Simulation summary

## unsupported (01-11)-oriented slab of 6 cation layers from the P-3m1 hexagonal polymorph of La2O3, indexing cell 3.9 × 3.9 × 6.1 Å, biaxial strain: +2%, adsorbates: none
r2SCAN on r2SCAN+rVV10 geometries results
remark: not checked against measurements
surface energy γ (mean of both faces, relative to the equally strained crystal): 0.8 J/m²
energy relative to the bulk hexagonal (P-3m1) phase without strain: 237.1 meV per cation
energy of the equally strained crystal that it was cut from relative to the bulk hexagonal (P-3m1) phase without strain: 5.3 meV per cation
absolute electrostatic potential energy difference between the vacuum regions on either side of the slab: 0.00 eV

## Si–H bond of SiH2(GeH3)–H, a SiGe cluster model, cleaved by OH⁻ with N(CH3)4⁺ in water, extra explicit H2O: 3, etchant: 1 mol/L, preassociated, mechanism: associative
r2SCAN-D4/SMD//B3LYP-D4 results
remark: this method missed its lab check
ΔG of the reactant complex vs. separated reactants (25 °C): 26.8 kJ/mol
free energy of the Si–O bond-forming transition state TS1 relative to the isolated reactants at 25 °C: 45.4 kJ/mol
free-energy difference at 25 °C (first intermediate, an adduct, minus separated reactants): 23.7 kJ/mol
G(TS2) − G(separated reactants) for the Si–H bond-breaking step at 25 °C: 66.8 kJ/mol
G(INT2) − G(separated reactants) at 25 °C (bond broken, new group on the center): 41.3 kJ/mol
product-complex free energy at 25 °C, referenced to the free reactants: -61.9 kJ/mol

## gold dialuminide in Fm-3m
PBEsol on rescaled r2SCAN geometries results
remark: not checked against measurements
area-normalised bulk conductance in the ballistic limit ([100] direction, 300 K): 0.742 ×10¹⁵ S/m²

## 5-layer stack of BN in Ab Bc Ca Bc Cb stacking, site letters run upward through the stack, cations lowercase and anions uppercase
optB86b-vdW results
remark: not checked against measurements; this method probably binds layers somewhat too strongly
interlayer adhesion energy per interface: 25.49 meV Å⁻²

## amorphous indium gallium zinc oxide with an atomic ratio of In:Ga:Zn = 2:1:3, Zn atom (bonded to 4 O; 3.90 Å from the defect) at an O vacancy holding one H (charge +1; as H on metal; the missing O was bonded to 2 In and 2 Zn; nearest metals Zn at 1.8 Å, In at 2.0 Å, In at 2.5 Å, Zn at 2.7 Å and In at 3.5 Å)
HSE06 on r2SCAN geometries results
remark: such values missed their lab check; a learned potential made the glass
nuclear quadrupole coupling constant C_Q of ⁶⁷Zn: -20.0 MHz

## hydroxylated monoclinic ZrO2(-111), with 4.5 bridging OH per nm², surface O atom (bonded to Zr, and to Ti of the adsorbate; 0.8 Å above the adsorbate-free surface's top heavy atom) beside the adsorbed product of the step O-H* + TiCl4 → O-TiCl3* + HCl, coverage 0.75 per nm²
r2SCAN on r2SCAN+rVV10 geometries results
remark: the product may have lower forms
net Bader charge of the oxygen atom in the ground state: -1.04 e
Bader charge of O with the core hole (hole charge included): -0.67 e

## SiCl2* → SiCl* + Cl* on Co/Si-terminated CoSi2(110)
harmonic transition-state theory on rev-vdW-DF2 results
remark: this method missed its lab check on barriers
log10(k1/s⁻¹), forward step, T = 200 °C: 9.2
log10(k1/s⁻¹), forward step, T = 300 °C: 9.9
log10(k1/s⁻¹), forward step, T = 400 °C: 10.3
log10 of the site-normalized backward rate constant in s⁻¹ at unit coverages, 300 °C: 5.8
base-10 logarithm of the reactive sticking coefficient at 300 °C: 0.0

## IrAl in Pm-3m, vacancy-assisted lanthanum migration, substituting for Al, as a complex with a vacant Al site
RPBE on r2SCAN geometries results
remark: the same calculation in r2SCAN missed its lab check; an upper bound
Ea for diffusion at constant cv: 1.72 eV

## 4H-SiC in P63mc, interstitial C next to interstitial C, net spin 0 μB at charge +2 and 1 μB at charge +1
r2SCAN results
remark: such energies were too low in their lab check
vertical photoluminescence energy for electron capture at charge +2: 2.06 eV
E_opt (vertical), hole photoionization to the valence band from charge +2: 0.55 eV

## rhodium aluminide in Pm-3m, iridium substituting for aluminum
RPBE on r2SCAN geometries results
remark: not checked against measurements
dissolution energy of Ir with elemental bulk Ir and Al as reference states: 3.03 eV

## Si dangling bond back-bonded to two O atoms and one Si atom near the SiO2/Si0.75Ge0.25(110) interface (Si0.75Ge0.25 strained to Si), 1.4 Å into the amorphous SiO2 from interface 1, total charge 0, reaction: Si-H + NH3 → Si-NH2 + H2
HISS results
remark: one path at one site in one model; an end point may not be fully relaxed; the path dips below its start; not checked against measurements
initial-state energy EIS referenced to the isolated neutral passivated dangling bond and NH3(g): 0.39 eV

## amorphous indium gallium zinc oxide with an atomic ratio of In:Ga:Zn = 4:1:1, In atom (with a share of the trapped electrons; neighbours O at 2.13, 2.17, 2.22, 2.32 and 2.41 Å; nearest metal In at 2.89 Å; 2.69 Å from the defect) at interstitial H (charge -1; as a hydroxyl; nearest metals In at 2.6 Å, In at 2.7 Å, In at 2.7 Å, In at 2.7 Å and In at 2.7 Å)
HSE06 ΔSCF on r2SCAN geometries results
remark: not checked against measurements; a learned potential made the glass; the structure isn't a minimum in HSE06; it may ionize in a larger cell; metals trap two of the electrons, and in HSE06 such forms are almost never as stable as charge +1; without the cell's charged background, about 0.2 eV higher per unit of positive charge
In 3d core-level shift (CLS) from the mean In binding energy in the pristine film: -0.19 eV